Compound & Space group & System & Functional & Remark & Result \\
\hline
Na₃Sr₃Sb₂Bi & - & slab cut parallel to the (10-10) plane, slab thickness of about 14 Å, indexed in the ordered cell, Sr atoms nearest the surface replaced with Ba & HISS & - & ionization energy 2.67 eV \\
tetragonal ordered Mg₀.₂₅Cd₀.₅Hg₀.₂₅Se & I-42m & Ga incorporated on the Mg sublattice, with 12.5% gallium & HSE & - & calculated widest gap near the Fermi level 1.398 eV; calculated gap between filled and empty levels 0.000 eV \\
CdZn4O5 & I-4 & (100) surface, 7.3 Å film & HSE03 & - & electron affinity 4.61 eV \\
TiSe2 & - & sheet & BEEF-vdW & - & work function 5.59 eV \\
BaAl2Se4 & Cccm & - & r²SCAN & - & formation energy -1.53 eV/atom \\
hexagonal Mg₃Rh₂PdIn₃ & P-62m & - & SCAN+rVV10 & - & density of states within about 0.4 eV of the Fermi level 0.422 states/eV per atom \\
cubic WCr₂ & Fd-3m & Ti incorporated on the Cr sublattice, substitution level 1/16 & MS-B86bl & doubtful: it includes the strain energy of another functional's geometry & substitution energy 0.14 eV \\
Li2TeCl6 & P-31m & sheet, 3 layers & r2SCAN+D3(BJ) & - & mean electron effective mass 1.04 m_e \\